Computed values

## Hf4PtCd (space group C2/m)
LDA results
remark: doubtful: it includes the strain energy of another functional's geometry
ΔEf: -0.39 eV/atom

## Cd4 Se3 Te3 Zn2 (space group P3m1, No. 156)
PBEsol results
ΔEf: -0.45 eV/atom

## Ag4 Bi1 In1 (space group R3, No. 146)
WC results
ΔEf: 0.03 eV/atom

## WMoP2As2 (space group Cm)
PET-MAD-S 1.6 (machine-learned potential) results
ΔEf: -0.29 eV/atom

## Nb1 O10 Ta3 (space group Pm, No. 6)
PBEsol results
remark: doubtful: it includes the strain energy of another functional's geometry
ΔEf: -2.91 eV/atom

## Hf2 K1 O6 Sc1 (space group Amm2, No. 38)
r2SCAN results
ΔEf: -3.45 eV/atom

## cubic CsNbO3
vdW-DF-cx results
ΔEf: -2.61 eV/atom

## FeAs (space group P63/mmc)
PBEsol results
ΔEf: -0.21 eV/atom
observed: FeAs (westerveldite, Pnma): formation enthalpy -43.51 kJ/mol, or -0.2255 eV/atom (298.15 K)